DFT results

Fe8NiPd3 (111) surface (space group P4/mmm, No. 123) by r²SCAN => surface energy per unit area 2.15 J/m^2